formula; symmetry; functional; result; measured
Zn2GeS4; I-4; r2SCAN+rVV10; "density 3.88 g/cm3; energy relative to competing phases 10 meV atom⁻¹; cohesive energy of the solid 3.54 eV atom⁻¹"; -
KAg2AcCl6; P-1; r2SCAN+rVV10; "density 4.72 g/cm3; energy relative to competing phases 33 meV atom⁻¹; cohesive energy of the solid 3.80 eV atom⁻¹"; -
WTeSe; P-3m1; vdW-DF-cx; "density 9.64 g/cm3; energy relative to competing phases 41 meV atom⁻¹"; -
TmN; Fm-3m; r2SCAN meta-GGA; "density 11.07 g/cm3; energy relative to competing phases -361 meV atom⁻¹"; density = 10.78 g/cm³ (X-ray density)
δ-NiIn; -; r2SCAN+rVV10; "density 9.66 g/cm3; energy relative to competing phases 85 meV atom⁻¹; cohesive energy of the solid 3.91 eV atom⁻¹; N(EF) 0.42 per eV per atom"; -
Mn2Ni3Sb2; P-4m2; r2SCAN meta-GGA; "density 8.28 g/cm3; energy relative to competing phases 80 meV atom⁻¹; cohesive energy of the solid 3.90 eV atom⁻¹; N(EF) 0.55 per eV per atom"; -
Ni13Bi3As12; R-3m; r2SCAN meta-GGA; "density 8.59 g/cm3; energy relative to competing phases 35 meV atom⁻¹; cohesive energy of the solid 3.87 eV atom⁻¹; N(EF) 0.45 per eV per atom"; -
SrHgO2; R-3m; r2SCAN+rVV10; "density 6.69 g/cm3; energy relative to competing phases -131 meV atom⁻¹; cohesive energy of the solid 3.97 eV atom⁻¹"; -
ZnBeTe2; P-4m2; r2SCAN meta-GGA; "density 5.36 g/cm3; energy relative to competing phases 19 meV atom⁻¹; cohesive energy of the solid 2.95 eV atom⁻¹"; -
rock salt ThGe; -; r2SCAN+rVV10; "density 9.04 g/cm3; energy relative to competing phases -135 meV atom⁻¹; cohesive energy of the solid 6.15 eV atom⁻¹; N(EF) 0.24 per eV per atom"; density = 9.17 g/cm³ (theoretical)
PdAu; Pmma; r2SCAN meta-GGA; "density 15.52 g/cm3; cohesive energy of the solid 3.84 eV atom⁻¹; N(EF) 0.56 per eV per atom"; -
Au3PS4; Pmn21; GGA-PBE; "density 5.71 g/cm3; energy relative to competing phases 123 meV atom⁻¹; cohesive energy of the solid 3.13 eV atom⁻¹"; -
HfCu2Si2; P4/nmm; r2SCAN meta-GGA; "density 8.51 g/cm3; energy relative to competing phases 102 meV atom⁻¹; cohesive energy of the solid 5.01 eV atom⁻¹; N(EF) 0.14 per eV per atom"; -
K2La6Te7; Fm-3m; r2SCAN+rVV10; "density 5.49 g/cm3; energy relative to competing phases 160 meV atom⁻¹; cohesive energy of the solid 4.54 eV atom⁻¹; N(EF) 0.55 per eV per atom"; -
EuMo6S8; R-3; r2SCAN meta-GGA; "density 5.78 g/cm3; energy relative to competing phases -45 meV atom⁻¹; cohesive energy of the solid 5.03 eV atom⁻¹; N(EF) 0.73 per eV per atom"; -
NbP; I41md; r2SCAN meta-GGA; "density 6.44 g/cm3; energy relative to competing phases -166 meV atom⁻¹; cohesive energy of the solid 6.02 eV atom⁻¹; N(EF) 0.05 per eV per atom"; density = 6.504 g/cm³ (X-ray)